Within GGA-PBEsol, CaScAl6 [P4/mmm, #123] ((001)-plane biaxial strain: +3%, cell clamped out of plane) is found to have a computed VBM–CBM gap of 0.00 eV.

Within LDA, Li2AgSb [Amm2, #38] is found to have a computed VBM–CBM gap of 0.00 eV.